Within HSE06, rock-salt GaTe(001) surface (14.5 Å thin film) is found to have a density of states within about 0.2 eV of the Fermi level of 0.330 states/eV per atom.

GeLaRh(001) surface in C2/m, #12 (20.7 Å thin film) was studied in HSE06, where its density of states within about 0.2 eV of the Fermi level equals 0.377 states/eV per atom.

Within MS1, a (11-20) film of SrPtAs (about 11 Å thick (on the ordered crystal's own axes), with Ca for the outermost Sr) is found to have a density of states within about 0.2 eV of the Fermi level of 0.505 states/eV per atom.

Al2Co3Si in P4/mmm, #123 was studied in r2SCAN, where its density of states within about 0.2 eV of the Fermi level equals 0.309 states/eV per atom, its spin polarisation near the Fermi level equals 58.81 % and its largest spin moment on one atom equals 0.687 μB.

AgCuInY in F-43m, #216 was studied in r2SCAN, where its density of states within about 0.2 eV of the Fermi level equals 0.328 states/eV per atom and its mean Fermi velocity equals 7.407 10⁵ m/s.

The (100) surface of CrFe3Ir4 in I4/mmm (3.7 Å film) was studied in PBEsol (remark: doubtful), where its density of states within about 0.2 eV of the Fermi level equals 1.259 states/eV per atom, its spin polarisation near the Fermi level equals -7.68 % and its largest spin moment on one atom equals 2.655 μB.

Within PBEsol, the (110) surface of V2Pt3Zn in P4/mmm (3.8 Å film) is found to have a density of states within about 0.2 eV of the Fermi level of 1.123 states/eV per atom.

Within PBEsol, the (110) surface of MnFe2Ge in Fm-3m (4.0 Å film) is found to have a density of states within about 0.2 eV of the Fermi level of 0.963 states/eV per atom, a spin polarisation near the Fermi level of -46.96 % and a largest spin moment on one atom of 3.758 μB.